1. monoclinic Ga2O3, diffusion of interstitial Mn, path: the lowest for long-range travel along one line, charge +2: PBEsol (remark: a rival form or path lies close; the supercell may bias an open shell's anisotropy; not checked against measurements) strain derivative of the migration barrier for biaxial strain in the (001) plane (tensile positive) -88 meV/%, change in migration barrier per unit tensile strain, uniaxial stress along [100] -36 meV/%